DFT results

FeF3 in R-3 by HSE06 hybrid DFT => max. atomic moment 4.12 μ_B, volume magnetization μ_0M 0.00 T, ferromagnetic stabilization energy relative to the lowest competing magnetic order -9 meV per magnetic atom; vs measured: FeF3 (R-3c): saturation magnetisation 0.00402 T (300 K, weak ferromagnetic moment); FeF3 (pyrochlore, Fd-3m): ordered moment 3.32 μB (for Fe, neutron diffraction)
Li5Al3Mo2O10 in Cmc21 by r2SCAN+U => max. atomic moment 1.55 μ_B, volume magnetization μ_0M 0.00 T, ferromagnetic stabilization energy relative to the lowest competing magnetic order -679 meV per magnetic atom
VSCl2 in Imm2 by r2SCAN+U+rVV10 => max. atomic moment 1.25 μ_B, volume magnetization μ_0M 0.00 T, ferromagnetic stabilization energy relative to the lowest competing magnetic order -36 meV per magnetic atom
vanadium(III) oxide chloride in Pmmn by r2SCAN meta-GGA => max. atomic moment 1.49 μ_B, volume magnetization μ_0M 0.00 T, ferromagnetic stabilization energy relative to the lowest competing magnetic order -17 meV per magnetic atom; vs measured: ordered moment 1.48 μB (orthorhombic, for V, 4 K)
Sr7V2H2O9 in Immm by r2SCAN meta-GGA => max. atomic moment 1.27 μ_B
Na2AcCmPo4 in P2/m by r2SCAN meta-GGA => max. atomic moment 6.90 μ_B, volume magnetization μ_0M 0.00 T, ferromagnetic stabilization energy relative to the lowest competing magnetic order -2 meV per magnetic atom
lanthanum chromium oxide in R-3c by r2SCAN+U => max. atomic moment 2.36 μ_B, volume magnetization μ_0M 0.00 T, ferromagnetic stabilization energy relative to the lowest competing magnetic order -68 meV per magnetic atom; vs measured: LaCrO3 (orthorhombic perovskite, Pnma): ordered moment 2.5 μB (for Cr, neutron diffraction)
NiMoO3F in Cc by r2SCAN+U => max. atomic moment 1.66 μ_B, volume magnetization μ_0M 0.00 T, ferromagnetic stabilization energy relative to the lowest competing magnetic order -71.9 meV per magnetic atom